Simulation summary

Mg4IrAg2 (space group #166) was studied in r²SCAN, where its reflection dip wavelength λ_dip equals 720 nm and its dip reflectivity R_dip equals 56 %. Nb2RhCu (space group #123) was studied in r²SCAN, where its reflection dip wavelength λ_dip equals 440 nm and its dip reflectivity R_dip equals 51 %. WMnRuGa (space group #216) was studied in r²SCAN, where its reflection dip wavelength λ_dip equals 460 nm and its dip reflectivity R_dip equals 59 %. Within r²SCAN+U, SrNiO3 (space group #221) is found to have a reflection dip wavelength λ_dip of 420 nm and a dip reflectivity R_dip of 24 %. SrZnSi2 (space group Cmcm) was studied in r²SCAN, where its reflection dip wavelength λ_dip equals 460 nm and its dip reflectivity R_dip equals 43 %. Within r²SCAN, La3IrPt2Zn3 (space group #189) is found to have a reflection dip wavelength λ_dip of 520 nm and a dip reflectivity R_dip of 38 %. Within r²SCAN, La2Ru (space group #62) is found to have a reflection dip wavelength λ_dip of 650 nm and a dip reflectivity R_dip of 49 %. SrMo2Ge2C (space group #123) was studied in r²SCAN, where its reflection dip wavelength λ_dip equals 460 nm and its dip reflectivity R_dip equals 44 %. Hf6SnSb2 (space group #189) was studied in r²SCAN, where its reflection dip wavelength λ_dip equals 410 nm and its dip reflectivity R_dip equals 34 %. Within r²SCAN, Ca2GaSnN (space group #11) is found to have a reflection dip wavelength λ_dip of 670 nm and a dip reflectivity R_dip of 37 %. Within r²SCAN, Ba3Pd4P4 (space group #12) is found to have a reflection dip wavelength λ_dip of 500 nm and a dip reflectivity R_dip of 27 %. Hf2CN (space group P4/mmm) was studied in r²SCAN, where its reflection dip wavelength λ_dip equals 470 nm and its dip reflectivity R_dip equals 19 %.